{"formula": "RbPbAlTe₃", "sg": "#63", "xc": "r2SCAN+rVV10", "calculated least direct gap [eV]": 1.20, "calculated band gap with spin-orbit coupling [eV]": 0.72}
{"formula": "Hf₂AlGe₃", "sg": "#38", "xc": "r²SCAN", "wavelength (dip in reflectance) [nm]": 650, "reflectance (dip in reflectance) [%]": 50}